formula; system; method; remark; energy of the activated complex relative to the reactant in the gas phase [eV]
the reaction BH2F* → BHF* + H* on Ru(0001); -; r²SCAN+rVV10//rev-vdW-DF2; "the same calculation in rev-vdW-DF2 missed its lab check; a reactant or product has no intact minimum"; -2.46
N₂H₄* → 2 NH₂* on Cl-precovered Mo(110) (8.9 Cl/nm²); surface cell area 1.12 nm²; RPBE//rev-vdW-DF2; "the layer rearranges into a higher form than its reference, and a lower one may exist; any barrier to entering the layer is left out"; 1.57